Simulation summary

Formula; Space group; Case; Method; Remark; Result
near-interfacial nitrogen vacancy in the Si3N4/GaN(1-100) system; -; 2.5 Å from interface 2 in a-Si3N4, coordinated by 3 Si; HSE; "one site in one model; this method missed its lab check"; a_iso (29Si, atom with the most spin, q = 0) -603.8 MHz
amorphous Ga2O3; -; "Ga atom (neighbours O at 1.83, 1.92 and 1.96 Å; H at 1.51 Å; nearest metal Ga at 2.85 Å; 1.51 Å from the defect) at interstitial H (charge -1; as H on metal; nearest metals Ga at 1.5 Å, Ga at 2.4 Å, Ga at 3.1 Å, Ga at 3.2 Å and Ga at 3.3 Å)"; r²SCAN ΔSCF; "not checked against measurements; a learned potential made the glass; usually not the lowest form at this charge; without the cell's charged background, about 0.2 eV higher per unit of positive charge"; core-electron binding energy shift ΔCEBE of Ga 2p from the Ga mean in the defect-free film -0.55 eV
bare Ir(111); -; W atom (bonded to 4 N, and to Ir of the surface) of intact adsorbed W(NtBu)2(NMe2)2, coverage 0.63 per nm²; RPBE ΔSCF on r²SCAN+rVV10 geometries; "not checked against measurements; less sure for a transition metal in a compound"; core-level W 4f7/2 binding-energy shift (relative to W bonded to 4 N in gaseous W(NtBu)2(NMe2)2, after adding the adsorbate-free surface's work function) -0.11 eV
gas-phase addition pathway from VOCl3 + SiH2Cl2 to V(SiH2ClO)Cl4; -; -; ωB97X-D3(BJ); -; "Hirshfeld charge on V in the product 0.43 e; Hirshfeld charge on Si in the product 0.42 e"
tetragonal titanium dioxide; P4_2/mnm, no. 136; rutile-type, [110] uniaxial tension, all other stress components relaxed; RPBE; past the first instability in r2SCAN; "true tensile stress at 1% strain 3.28 GPa; true tensile stress at 2.5% strain 7.68 GPa; true tensile stress at 5% strain 13.7 GPa; true tensile stress at 7.5% strain 17.7 GPa; true tensile stress at 10% strain 20.4 GPa; true tensile stress at 12.5% strain 21.6 GPa"
SiH3N(CH3)2* on Si-terminated CoSi2(111) at a preadsorbed EtCp coverage of 3.4 nm⁻²; -; 1.49 nm² of surface per periodic cell; optB88-vdW//rev-vdW-DF2; "the same calculation in rev-vdW-DF2 missed its lab check on clean surfaces; the layer has a lower arrangement that the search missed; the clean surface's cell may differ in width; it binds differently on the clean surface"; shift in adsorption energy vs. the clean surface (positive if weaker) 0.47 eV
amorphous oxide of In and Zn in the atomic ratio 1:1; -; "O atom (of a hydroxyl; neighbours Zn at 2.13 Å (which has 4 O), In at 2.24 Å (6 O), In at 2.40 Å (5 O); H at 0.990 Å; 0.99 Å from the defect) at interstitial H (charge +1; as a hydroxyl; nearest metals Zn at 2.2 Å, In at 2.6 Å, In at 2.7 Å, In at 2.7 Å and In at 2.9 Å)"; r²SCAN; "such values missed their lab check; a learned potential made the glass"; "nuclear quadrupole coupling constant C_Q of ¹⁷O -4.31 MHz; quadrupole asymmetry parameter η 0.84"
polar orthorhombic hafnium oxide; Pca2_1, no. 29; carbon–silicon defect pair (CO–SiHf), charge -1, spin 1/2, on the O site with 4 Hf at a mean 2.18 Å, about C1 symmetry, nucleus: O with 1 Si at 1.69 Å and 2 Hf at 2.07 to 2.24 Å, 2.64 Å from the atom with the most spin; DD-PBE0 on HSE06 geometries; "this charge is never the stable one; the electron may be partly the host's own"; "isotropic ¹⁷O HFCC -12.3 MHz; A_dip(¹⁷O) (A∥ = A_iso + 2A_dip) -4.94 MHz; oxygen-17 quadrupole coupling constant (QCC) 3.41 MHz; N↑ − N↓ in the atom's Voronoi cell 0.031 electrons"
Hf diffusion along the coincidence interface of Rh(111) with Al-terminated α-Al2O3(0001); -; matched at 3:1 surface cells, rotated by 30°, Al2O3 strained by -2.2% and -2.2%; RPBE; "the same calculation in r2SCAN missed its lab check; an idealized interface; the cell's two interfaces act on each other across the thin layer"; "energy penalty for substitutional occupancy by Hf relative to its most stable state there 0.00 eV; energy of the Hf_Rh–V_Rh pair relative to the most stable Hf state there 0.58 eV"
Y2Si2O7 in the amorphous state; -; one He atom, at rest in the deepest energy well of a single cell, centered 2.51 Å from the closest atom of the undisturbed matrix, with a closest contact of 2.54 Å between He and O; r²SCAN+rVV10; a learned potential made the glass; "net atomic charge on He (Bader) -0.02 e; greatest distance moved by any atom of the glass 0.03 Å; glass strain energy 0.00 eV"
interstitial Ir in amorphous Ta3N5; -; charge state +2, averaged over cells; HSE06 on r²SCAN geometries; "not checked against measurements; a learned potential made the glass; a lower path may be missing; charge or spin leaves the guest in some cells"; migration barrier over 10 Å from the lowest-energy site 2.60 eV
Co on Si's site near the interface of pseudomorphic Si0.75Ge0.25 on Si(001); -; 2.1 Å into the Si0.75Ge0.25 from interface 1, at a site bonded to 4 Si, Fermi level at the VBM of Si0.75Ge0.25, against hcp Co and Si; HSE; "one site in one model; a lower electronic state wasn't relaxed; not converged with the cell's size; a hybrid's energy for a metal is a doubtful reference; not checked against measurements"; defect formation energy E_f for q = +1 2.25 eV
first transition state in the aqueous cleavage of the Ge-Ge bond of Ge(OH)-Ge at a corner of a ten-atom cage cut from germanium and capped with H, as on a (111) face (a cluster model of germanium) by OH⁻; -; "3 further explicit waters, etchant at 1 mol/L, direct path with no adduct; at this point: Ge-O forms and Ge-Ge breaks"; ωB97M-V/SMD//B3LYP-D4; the vibrations don't confirm a saddle; "Wiberg bond order (WBO) of the germanium–germanium bond to the leaving group 0.18; IAO partial charge of the central Ge 0.83 e; leaving Ge atom charge (IAO) -0.32 e; Wiberg bond index of the forming Ge–O bond 0.60"
(100)-oriented freestanding β-Ga2O3 (C2/m) film 6 cation layers thick; -; indexed on a 12.2 × 3.0 × 5.8 Å cell, 2×1 cell, bare, doped with 1 Si for Ga and 1 N for O per 35 Å² cell, dopants in the outermost cation layer; one-shot HSE06 on r²SCAN+rVV10 orbitals and geometries; "not checked against measurements; the k-mesh can miss a band edge"; "ionization energy of the surface near the dopants 7.25 eV; far-side ionization potential (IP) 6.64 eV; electron affinity (EA) at the face closest to the dopants 4.66 eV; E_vac − E_CBM at the far surface 4.05 eV; calculated bandgap (counting any surface states) 2.59 eV"
molybdenum disulfide; -; primary knock-on molybdenum atom, 2H polytype (6 S neighbours), 150-atom box at 0 K on the r2SCAN+rVV10 lattice, knock-on velocity parallel to [0.69 0.31 -1 -0.51], 31° from head-on at a bonded neighbour, clearing the S atom 2.1 Å ahead by 1.2 Å, single 22.6 eV knock-on run; r²SCAN molecular dynamics; -; potential energy increase ΔU with respect to the ideal lattice after 764.12 fs 11.88 eV
a-SiO2 surface at a coverage of 4.1 OH/nm²; -; band of the O-H stretch of hydrogen-bonded OH bonded to Hf and Si (one mode per cell) at the reacting site before the step O-H* + O-Hf(OH)3* → (O)2Hf(OH)2* + H2O (earlier: HfCl4 binds at O-H and loses Cl as HCl, then H2O replaces the grafted group's Cl with OH, releasing HCl (three times)), cell covering 1.5 square nanometres; GGA-PBEsol; "not checked against measurements; one small patch, and a learned potential made the glass; rough, from few k-points"; total in-plane IR intensity per cell (both components added) 1600 km/mol